Al$_2$Sn$_4$O$_{12}$ in P-1 by DD-RSH-CAM with spin-orbit coupling => computed difference between the lowest direct and fundamental band gaps (E$_{dir}$ − E$_g$) in DD-RSH-CAM 0.12 eV